DFT results

* InGa3Sb4 (space group I-42m): r²SCAN shear modulus 31 GPa, Young's modulus E 77 GPa
* ZnBe4Se5 (space group R3m, No. 160), (11-20) slab: r²SCAN ionisation energy 6.05 eV
* NaB3C (space group Pnma, No. 62): r²SCAN D_calc 2.60 g/cm3, ΔE vs. competing phases 107 meV atom⁻¹, energy of cohesion 5.51 eV atom⁻¹
* Zn7Ga24O4N26 (space group Imm2, No. 44): r²SCAN compression modulus 81 GPa
* LiHg2InTe4 (space group I-4, No. 82), temperature: 600, bands: hse06, carriers: holes, doping: 19: r2SCAN's bands fitted to HSE06's (with spin-orbit coupling) electronic band gap used (HSE06 hybrid functional, spin-orbit effects included) 0.88 eV
* Nb3Re (space group Pm-3n, No. 223): r²SCAN compression modulus 225 GPa
* Bi2Te3 (space group C2/m, No. 12): r2SCAN with spin-orbit coupling signed inversion gap at the r2SCAN level (positive if normal, negative if inverted) 0.22 eV
* TiSn6O8 (space group F-43m), (110) surface: r²SCAN E_surf 0.33 J m-2